Computed values

[harmonic transition-state theory on rev-vdW-DF2] Rh(hfac)(CO)2* → Rh(CF3C(O)CC(CF3)O)(CO)2* + H* on Rh(111) + 15.9 Zn/nm², 1.57 nm² cell, hfac: hexafluoroacetylacetonate (remark: this method missed its lab check on clean surfaces' barriers; the barrier may be too high, as the path starts above the reactants' lowest state; may be too fast, as any rise to the separated fragments isn't counted): log10 of the forward rate constant in s⁻¹ at 200 °C = -11.4, log10 of the forward rate constant in s⁻¹ at 300 °C = -6.9, log10 of the forward rate constant in s⁻¹ at 400 °C = -3.7, log10 of the reactive sticking coefficient at 300 °C = -17.3
[harmonic transition-state theory on rev-vdW-DF2] reaction Cu(Me-amd)* + H* → Cu* + HMe-amd* on Al-terminated θ-CuAl2(001) precovered with 16.4 H per nm², 1.46 nm² cell, HMe-amd: N,N'-dimethylacetamidine, Me-amd: N,N'-dimethylacetamidinate (remark: this method missed its lab check on clean surfaces' barriers; the surface itself rearranges; the layer rearranges into a higher form than its reference, and a lower one may exist; an adsorbed state may be short-lived; it may split as it lands; the barrier may be too high, as the path starts above the reactants' lowest state; the search may have missed a lower arrangement of the layer; may include a further rebuilding of the surface; a lower path, on which other bonds change too, may exist; the barrier may be too low, as DFT didn't follow the whole path; DFT didn't follow the whole path; may be too fast, as any rise to the separated fragments isn't counted): log10 of the forward rate constant in site⁻¹ s⁻¹ at 200 °C and unit coverages = -12.5, log10 of the forward rate constant in site⁻¹ s⁻¹ at 300 °C and unit coverages = -7.9, log10 of the forward rate constant in site⁻¹ s⁻¹ at 400 °C and unit coverages = -4.8
[harmonic transition-state theory on rev-vdW-DF2] splitting of surface-bound SiH2I2 into surface-bound SiHI2 and one hydrogen adatom on the Si termination of C54-TiSi2(111) precovered with CH3CH(CH3)O at an areal density of 4.4 nm⁻², surface cell area 1.36 nm² (remark: this method missed its lab check on clean surfaces' barriers; the surface itself rearranges; the layer rearranges into a lower form than its reference; an adsorbed state may be short-lived; the layer has a lower arrangement that the search missed; counts from the reactant's rearranged layer; the top may be too high, as its layer is in a higher form than the reactant's; the search may have missed a lower arrangement of the layer): log10 of the forward rate constant in s⁻¹ at 200 °C = -10.3, log10 of the forward rate constant in s⁻¹ at 300 °C = -6.4, log10 of the forward rate constant in s⁻¹ at 400 °C = -3.6
[harmonic transition-state theory on rev-vdW-DF2] reaction Ir(EtCp)(chd)* → Ir(EtCp)* + chd* on Ir(111) precovered with 7.4 O per nm², 1.61 nm² cell, chd: 1,3-cyclohexadiene (remark: this method missed its lab check on clean surfaces' barriers; includes a transfer of charge that depends on the cell, and is probably overstated; an adsorbed state may be short-lived; DFT didn't follow the whole path; may be too fast, as any rise to the separated fragments isn't counted): log10 of the forward rate constant in s⁻¹ at 200 °C = -0.9, log10 of the forward rate constant in s⁻¹ at 300 °C = 1.4, log10 of the forward rate constant in s⁻¹ at 400 °C = 3.0
[harmonic transition-state theory on rev-vdW-DF2] reaction Ru(cymene)(chd)* → Ru(chd)* + cymene* on Ru(0001) precovered with 5.0 H per nm², 1.59 nm² cell, chd: 1,3-cyclohexadiene, cymene: p-cymene (remark: this method missed its lab check on clean surfaces' barriers; the search may have missed a lower arrangement of the layer; DFT didn't follow the whole path; may be too fast, as any rise to the separated fragments isn't counted): log10 of the forward rate constant in s⁻¹ at 200 °C = 2.3, log10 of the forward rate constant in s⁻¹ at 300 °C = 4.1, log10 of the forward rate constant in s⁻¹ at 400 °C = 5.5
[harmonic transition-state theory on optB88-vdW//rev-vdW-DF2] the reaction cyclo[CH2CH2CH2CHCH]* → cyclo[CH2CH2CHCHCH]* + H* on Al-terminated NiAl(100) (remark: the same calculation in rev-vdW-DF2 missed its lab check on barriers): log10 of the forward rate constant in s⁻¹ at 200 °C = 5.0, log10 of the forward rate constant in s⁻¹ at 300 °C = 6.4, log10 of the forward rate constant in s⁻¹ at 400 °C = 7.4, log10 of the backward rate constant in site⁻¹ s⁻¹ at 300 °C and unit coverages = 2.5, log10 of the reactive sticking coefficient at 300 °C = 0.0
[harmonic transition-state theory on RPBE//rev-vdW-DF2] surface reaction CHNH_ads → CH_ads + NH_ads on Ni2Al3(10-11), Al termination: log10 of the forward rate constant in s⁻¹ at 200 °C = -0.6, log10 of the forward rate constant in s⁻¹ at 300 °C = 1.9, log10 of the forward rate constant in s⁻¹ at 400 °C = 3.7, log10 of the backward rate constant in site⁻¹ s⁻¹ at 300 °C and unit coverages = -10.4
[harmonic transition-state theory on rev-vdW-DF2] reaction AlI3* → AlI2* + I* on Al-terminated γ-TiAl(110) precovered with 8.8 CH3 per nm², surface cell area 1.37 nm² (remark: this method missed its lab check on clean surfaces' barriers; the surface itself rearranges; an adsorbed state may be short-lived; it may split as it lands; the layer has a lower arrangement that the search missed; the barrier may be too high, as the path starts above the reactants' lowest state; the saddle has no imaginary mode on a rigid slab; the search may have missed a lower arrangement of the layer; may include a further rebuilding of the surface; the layer is metastable; may be too fast, as any rise to the separated fragments isn't counted): log10 of the forward rate constant in s⁻¹ at 200 °C = 5.7, log10 of the forward rate constant in s⁻¹ at 300 °C = 6.7, log10 of the forward rate constant in s⁻¹ at 400 °C = 7.5